First-principles data

We ran binary-encounter-Bethe (BEB) theory on G0W0 levels//ωB97X-D3(BJ) on gaseous BMe2(NEtMe) (name: (ethylmethylamino)dimethylborane) (remark: this method missed its lab check) and found that its maximum of the total ionization cross section σ_ion(E) for electron collisions is 19.8 Å².